We ran transition-state theory on optB88-vdW//r2SCAN+rVV10 on the reaction [C5H7O2]* + HfCl4 → Cl* + [C5H7O2]HfCl3* at a full inhibitor layer of acetylacetone (enol) (bound by Hacac + OH* → C5H7O2* + H2O; 3.3 per nm²) on a-HfO₂ with an OH site density of 6.7 sites/nm² (1.19 nm² periodic slab, gas held at 10 Pa) (remark: not checked against measurements; from a constrained structure, not a true saddle; in the adsorbed product the ligand only bridges to the surface; one patch of a glass that a learned potential made; the product can fall back, so it assumes a further step that takes 1 s; the top may be a constrained point on the way into the layer; with estimated vibrations) and found that its log10(net TOF / s⁻¹) at 150 °C, without competing reactions is 4.1, its log10(net TOF / s⁻¹) at 250 °C, without competing reactions is 3.4 and its log10(net TOF / s⁻¹) at 350 °C, without competing reactions is 0.7.
When the reaction O-H* + Cu(hfac)2 → O-Cu(hfac)* + Hhfac (Cu(hfac)2 = bis(hexafluoroacetylacetonato)copper) at a full inhibitor layer of (dimethylamino)trimethylsilane (bound by SiMe3(NMe2) + H* → SiC3H9* + C2H7N; 2.8 per nm²), less one molecule per cell, on a-SiO₂ with an OH site density of 4.1 sites/nm² (1.45 nm² surface unit cell) is calculated with r2SCAN+rVV10 (remark: not checked against measurements; an unconfirmed saddle; one patch of a glass that a learned potential made; the slab has a lower form), the transition-state energy relative to the separated reactants is 0.25 eV, the ETS − EIS, with the adsorbed state as initial state (IS) is 1.25 eV and the inhibitor-induced shift in transition-state energy (inhibited minus uninhibited surface, each at its best site) is 0.68 eV.
When the reaction AlHMe2 → AlMe2* + H* (AlHMe2 = hydridodimethylaluminium) at a full inhibitor layer of butanethiol (bound by BuSH → C4H9S* + ½ H2; 6.1 per nm²) on bare Cu(111) (1.48 nm² cell) is calculated with r2SCAN+rVV10, the Bader charge of the reacting Cu atom at the transition state is 0.00 e, the Bader charge of the reacting Al atom at the transition state is 2.35 e and the Bader charge of the reacting H atom at the transition state is -0.39 e.
We ran transition-state theory on r2SCAN+rVV10 on AlCl3 adsorbed on a full inhibitor layer of aniline (bound by aniline → C6H6N* + ½ H2; 2.7 per nm²), less one molecule per cell, on bare W(110) (1.48 nm² cell, gas at 10 Pa) (remark: not checked against measurements; with estimated vibrations) and found that its log10 of the equilibrium fractional coverage of the molecular (non-dissociated) precursor state at 250 °C, ignoring its reactions is 0.0.
We ran r2SCAN+rVV10 on tetrakis(dimethylamido)hafnium adsorbed on a full inhibitor layer of phenol (bound by phenol → C6H5O* + ½ H2; 2.5 per nm²) on bare Ru(0001) (1.57 nm² cell) (remark: not checked against measurements) and found that its non-dissociative adsorption energy (negative if bound) is -0.93 eV.
When the reaction [C4H3S]* + Mo(CO)6 → [C4H3S]Mo(CO)5* + CO at a full inhibitor layer of thiophene (bound by thiophene → C4H3S* + ½ H2; 3.9 per nm²) on clean TiN(100) (1.78 nm² periodic slab, gas held at 10 Pa) is calculated with transition-state theory on rev-vdW-DF2//r2SCAN+rVV10 (remark: not checked against measurements; its electronic state is in doubt; other bonds change too; with estimated vibrations), the log10(net TOF / s⁻¹) at 150 °C, without competing reactions is -12.3, the log10(net TOF / s⁻¹) at 250 °C, without competing reactions is -10.4 and the log10(net TOF / s⁻¹) at 350 °C, without competing reactions is -9.0.